{"compound": "GaPdSc2", "space_group": "No. 51", "method": "r²SCAN", "states at the Fermi level [per eV per atom]": 0.51}
{"compound": "Rh3Te2", "space_group": "No. 11", "method": "r²SCAN", "states at the Fermi level [per eV per atom]": 0.39}
{"compound": "Ga16Cu3Sc4", "space_group": "No. 123", "method": "r²SCAN", "states at the Fermi level [per eV per atom]": 0.37}
{"compound": "Au3Cs5F", "space_group": "No. 140", "method": "r²SCAN", "states at the Fermi level [per eV per atom]": 0.55}
{"compound": "Ti2HfN3", "space_group": "No. 71", "method": "r²SCAN", "states at the Fermi level [per eV per atom]": 0.40}
{"compound": "Zn3Ti4Zr2N3", "space_group": "No. 15", "method": "r²SCAN", "states at the Fermi level [per eV per atom]": 0.45}
{"compound": "La5NiIn2", "space_group": "Pbam", "method": "r²SCAN", "states at the Fermi level [per eV per atom]": 1.01}
{"compound": "In2AgTi", "space_group": "No. 123", "method": "r²SCAN", "states at the Fermi level [per eV per atom]": 0.43}
{"compound": "Pt2SnTe3", "space_group": "P-3m1", "method": "r²SCAN+rVV10", "states at the Fermi level [per eV per atom]": 0.40}
{"compound": "Ga2Sc6CO", "space_group": "No. 225", "method": "r²SCAN", "states at the Fermi level [per eV per atom]": 0.44}
{"compound": "Ni9CoZr2", "space_group": "No. 123", "method": "r²SCAN", "states at the Fermi level [per eV per atom]": 0.74}
{"compound": "Au8Cu4Y", "space_group": "No. 139", "method": "r²SCAN", "states at the Fermi level [per eV per atom]": 0.29}